DFT results

substrate-free ZrO2 film with a thickness of 8 cation layers, cut parallel to the (101) plane of the polar Pca21 crystal, polarization along c, HF adsorbed on both sides, 1 per side per 37 Å² surface cell by one-shot HSE06 on r2SCAN+rVV10 orbitals and geometries (remark: not checked against measurements; includes the effect of the field from its faces' net charge; it may have no barrier to the lower form; only metastable) -> excess energy per surface area (mean of both faces, relative to the crystal and free HF at 0 K) 0.618 J/m², energy relative to the bulk monoclinic (P21/c) phase and free HF at 0 K 241.1 meV per cation
unsupported GaN(110) film (NaCl structure, Fm-3m, 10 cation layers), 2×2 slab, coverage of 3 H2O per 50 Å² on each face by one-shot HSE06 on r2SCAN+rVV10 orbitals and geometries (remark: not checked against measurements; the film's outer layers changed phase) -> excess energy per surface area (mean of both faces, relative to the crystal and free H2O at 0 K) -1.435 J/m², energy relative to the bulk wurtzite (P63mc) phase and free H2O at 0 K 746.4 meV per cation
substrate-free Hf0.5Zr0.5O2 film with a thickness of 8 cation layers, cut parallel to the (001) plane of the polar Pca21 crystal, adsorbate-free, polar axis c, Hf and Zr ordered in alternate layers, +/− faces defined by the as-cleaved polarization by PBEsol on r2SCAN+rVV10 geometries (remark: not checked against measurements; the film left that phase as it relaxed, and what it became depends on the search) -> excess energy per surface area (mean of both faces, relative to the crystal) 1.393 J/m², energy relative to the bulk monoclinic (P21/c) phase 343.2 meV per cation, vacuum level at the polarization's positive face minus that at its negative face 0.00 eV